Computed values

Formula & System & Functional & Remark & Result \\
\hline
bare (0001)-oriented ruthenium surface & surface Ru atom (bonded to H and 9 Ru, and to C of the adsorbate; 0.1 Å above the adsorbate-free surface's top heavy atom) beside the adsorbed product of the step OMe* → H2C=O* + H* (earlier: OMe is adsorbed alone), coverage = 0.99/nm2 & r2SCAN ΔSCF on r2SCAN+rVV10 geometries & the product may have lower forms & Fermi-referenced Ru 3d5/2 XPS binding energy calibrated to a single measured peak 279.67 eV; ruthenium 3d5/2 core-electron binding energy shift (ΔCEBE) from the same level in the substrate -0.33 eV; initial-state contribution to the Ru 3d5/2 core-level shift relative to the substrate peak -0.35 eV; screening component of the substrate-referenced ruthenium 3d5/2 binding-energy shift 0.02 eV \\
amorphous InGaO_x (In/Ga = 1/5) & O atom (bonded to 1 In and 2 Ga; 2.92 Å from the defect) at an O vacancy (charge 0; the missing O was bonded to 3 Ga; nearest metals Ga at 1.5 Å, Ga at 1.6 Å, Ga at 2.3 Å, In at 3.1 Å and Ga at 3.4 Å) & LAK on r2SCAN geometries & such values missed their lab check; a learned potential made the glass; the sign means little, as η is near 1 & C_Q (e²qQ/h) of ¹⁷O 5.03 MHz \\